First-principles data

Formula  Symmetry  Case  Theory  Remark  Result
clean Si(001)-2×1, strained by +3.0% in its plane  -  reaction SiH2Cl2(g) → SiH2Cl* + Cl* (dissociative adsorption; the two halves go to facing atoms of two dimer rows) at whichever two nearby dimer atoms give the lowest path (bare Si and bare Si), 2.51 nm² cell  transition-state theory on HSE06-D3(BJ)//r2SCAN+rVV10  r2SCAN+rVV10 missed its lab check on barriers; a bare dimer is flat rather than buckled in some state; a barrierless path may exist; its electronic state is in doubt; on this stretched face a flat dimer may be lower; the surface has already gained unpaired spins  log10 of the rate coefficient in s⁻¹ for crossing the barrier out of the adsorbed state at 400 °C 11.8; log10 of the rate coefficient in s⁻¹ for crossing the barrier out of the adsorbed state at 600 °C 11.9; log10 of the rate coefficient in s⁻¹ for crossing the barrier out of the adsorbed state at 800 °C 11.9; log10 of the rate coefficient in s⁻¹ for crossing the barrier out of the adsorbed state at 1000 °C 11.9
hydroxyl-terminated α-Al<sub>2</sub>O<sub>3</sub>(0001) at a bridging OH coverage of 15.3 nm⁻²  -  F atom (bonded to Al; accepting 2 H bonds from O) of intact adsorbed AlMe2F, 0.73 nm⁻² coverage  PBEsol ΔSCF on r2SCAN+rVV10 geometries  not checked against measurements  core-level F 1s binding-energy shift (relative to F bonded to Al in gaseous AlMe2F) -1.96 eV
Ge–N bond cleavage in Ge(OH)<sub>3</sub>-NHGe(OH)<sub>3</sub> (a cluster model of the oxidized germanium nitride surface) by F⁻ in aqueous solution  -  1 M etchant, 3 more waters treated explicitly, associative channel  ωB97M-V/C-PCM//B3LYP-D4  this method missed its lab check  TS4 Gibbs energy ΔG referenced to the separate reactants at 25 °C (Ge–N bond rupture) 21.6 kJ/mol; G<sub>rel</sub> of the product complex (25 °C, reference: infinitely separated reactants) -25.3 kJ/mol
adsorbed N<sub>2</sub> on clean Cu<sub>2</sub>O(111)  -  molecularly adsorbed at 0.81 per nm²  rev-vdW-DF2//r2SCAN+rVV10  distant slab atoms move, so it may depend on the cell's size; the surface is metastable, as it has a lower form  binding energy to the surface (negative if bound) -0.68 eV
IGZO (InGaZnO<sub>4</sub>)  P2/m, #10  Sb<sub>Ga</sub>, cation-ordered cell, minimum-energy defect configuration for every charge state  DFT-HSE06  not checked against measurements  (+2/0) defect level above the top of the valence band 2.61 eV; pressure derivative of the (+2/0) level position above the valence-band maximum 1 meV/GPa; pressure dependence of the (+2/0) level depth below E<sub>C</sub>, d(E<sub>C</sub> − E<sub>T</sub>)/dP 22 meV/GPa
In<sub>2</sub>O<sub>3</sub> in the amorphous state  -  O atom (neighbours In at 2.08 Å (which has 5 O), In at 2.09 Å (6 O), In at 2.21 Å (5 O); 3.62 Å from the defect) at an O vacancy holding one H (charge +1; as H on metal; the missing O was bonded to 3 In; nearest metals In at 2.1 Å, In at 2.3 Å, In at 3.1 Å, In at 3.7 Å and In at 3.9 Å)  HSE06 on r2SCAN geometries  such values missed their lab check; a learned potential made the glass; includes a lasting rearrangement of the glass  ¹⁷O C_Q 4.86 MHz; quadrupolar asymmetry 0.34
reaction TiBr4(g) + 7/2 [AlI3]2(g) + 13/2 H2(g) → Al3Ti(s) + 4 AlBrI2(g) + 13 HI(g)  -  -  rev-vdW-DF2  this method missed its lab check, putting depositions too far uphill  electronic energy of reaction 14.59 eV; free energy of reaction, ΔG<sub>r</sub>, at 200 °C and a partial pressure of 1 bar for each gas 9.48 eV; free energy of reaction, ΔG<sub>r</sub>, at 300 °C and a partial pressure of 1 bar for each gas 8.54 eV; free energy of reaction, ΔG<sub>r</sub>, at 400 °C and a partial pressure of 1 bar for each gas 7.62 eV
H_i near the Al<sub>2</sub>O<sub>3</sub>/GaN(0001) interface  -  in a-Al<sub>2</sub>O<sub>3</sub>, 3.7 Å from interface 1 with the Ga face (0001) of GaN, relaxed with 1 O bond(s) at charge +1 and 1 Al bond(s) at charge -1  TASK  one site in one model; shallow levels aren't counted; its depth differs with its charge  charge state with minimum formation energy at the GaN VBM 1 e; stable charge q at the GaN conduction-band edge Fermi level position -1 e